First-principles data

compound & case & method & remark & q$_{Bader}$(attacked Ta) [e] & Bader charge q(O) of the leaving atom [e] & Bader charge on the N atom of the molecule [e] & transferred-H Bader charge [e] \\
\hline
Ta$_{2}$O$_{5}$ glass & reaction Ta-O + NH3 → Ta-NH2 + H-O of one molecule with one Ta-O bond, at one 1.92 Å bond picked for a low product, with the attacked Ta bonded to 5 O, and the leaving O to 2 Ta at an angle of 153° to the bond, at the transition state & r²SCAN+rVV10 & a learned potential made the glass; the attacked bond doesn't fully break & 2.97 & -1.25 & -1.40 & 0.60 \\